First-principles data

Sn(In) (site 1 of 2) in Al3In2ScN6 [P3m1] (1 in 6) was studied in PBEsol, where its unit-cell parameter a equals 3.281 angstrom, its lattice parameter c equals 16.39 angstrom, its ⟨d⟩ from the doped site to its 4 NNs equals 2.058 angstrom and its change in cell volume per atom equals -0.024 %.
Within PBEsol, a (010)-oriented film of Nb2As3P (about 8 Å thick (on the ordered crystal's own axes), with Sb for the outermost As) (remark: doubtful: the cells may differ in a second way, such as a distortion that only some of them made, so their differences needn't come from the stated change) is found to have a distance from a substituted site to the nearest host atom in the film of 2.560 angstrom.
Bi substituting for Hf (site 2 of 2) in Hf2TiNbN4 [P2/m] (1 in 8) was studied in PBE, where its unit-cell parameter a equals 5.458 angstrom, its cell length b equals 3.186 angstrom, its lattice parameter c equals 5.514 angstrom, its ⟨d⟩ from the doped site to its 6 NNs equals 2.350 angstrom and its change in cell volume per atom equals 2.872 %.
Within PBE, the (010) surface of ZrYbSi2 [Amm2] (6.1 Å film) is found to have a work function of 3.69 eV.